Simulation summary

## Pt<sub>5</sub>Pb<sub>3</sub> in Cmmm, orthorhombic
PET-OMat-S (machine-learned potential) results
remark: doubtful: it relaxed to a cell whose proportions differ from the given one's by over 8%
lowest optical-branch frequency at the BZ center (negative for an imaginary mode): -28.95 cm^-1

## Ti<sub>6</sub>Cd<sub>2</sub>Cu in Fmmm, orthorhombic
r2SCAN results
volume per atom: 17 Å³ per atom

## ScPtGa in P63/mmc
HSE06 results
bulk modulus B: 133 GPa

## ordered Ir<sub>3</sub>Si<sub>0.5</sub>Ge<sub>0.5</sub> in I-42m, tetragonal
r2SCAN results
mass density: 18.60 g/cm^3
avg. NN distance r<sub>NN</sub>: 2.479 Å
unit cell dimension a: 5.264 Å
length of lattice vector c: 8.080 Å
average distance from Si to its 8 nearest neighbors: 2.526 Å
average distance from Ge to its 8 nearest neighbors: 2.553 Å

## AlGeP in P3m1, trigonal
PET-MAD-S 1.6 (machine-learned potential) results
volume per atom: 21 Å³ per atom

## Rb<sub>3</sub>Cl<sub>2</sub>Br in P-3m1, trigonal
HSE06 results
calculated band gap: 5.6 eV

## InGaS<sub>3</sub> in Cmc2<sub>1</sub>, orthorhombic, under biaxial strain of +1.5% in the (010) plane, other dimensions fixed
r2SCAN+D3(BJ) results
E<sub>strained</sub> − E<sub>unstrained</sub>: 4.702 meV per atom
mean biaxial stress (tension positive): 2.176 GPa

## Al4P2AsSb in P3m1
PET-OMat-S (machine-learned potential) results
c<sub>44</sub>: 31.55 GPa
Hill-averaged Poisson ratio: 0.273
calculated Vickers hardness (empirical relation): 5.300 GPa
polycrystalline longitudinal sound velocity: 5.906 km/s
transverse acoustic velocity v<sub>T</sub> in polycrystalline form: 3.302 km/s
Θ<sub>D</sub> (elastic): 381.3 K